First-principles data

crystal & space group & case & functional & remark & energy difference ΔE with respect to the Pm ordered configuration [meV/atom] \\
\hline
Al₂GaGeRhSc₃Sn & #44 & - & HSE06 hybrid DFT & doubtful: it includes the strain energy of another functional's geometry & 6.011 \\
CoFe₅GeMn & #10 & P2/m ordering, 29% unlike pairs & SevenNet-0 (machine-learned potential) & - & -5.434 \\
Ti3MoCo2Si2Ge & Ima2 & - & HSE12 & doubtful: it includes the strain energy of another functional's geometry & 1.897 \\
Ag₃NbPdPt & #6 & Amm2 atomic arrangement & HSEsol & doubtful: it includes the strain energy of another functional's geometry & -6.658 \\
GaIn₃SSe₂Te & #8 & Cm ordering, 0% unlike pairs & SOGGA11 & doubtful: it includes the strain energy of another functional's geometry & 9.853 \\
Al₂GaIn₃Sb₆ & #8 & Cm ordering, 67% unlike pairs & DFT (PBEsol) & - & 0.260 \\
Li2C2N2SeS & P1 & P1 order with 56% unlike pairs & r2SCANh & doubtful: it includes the strain energy of another functional's geometry & -0.293 \\
Co₃Ni₄RuSi₄ & #2 & - & r2SCAN meta-GGA & - & 33.74 \\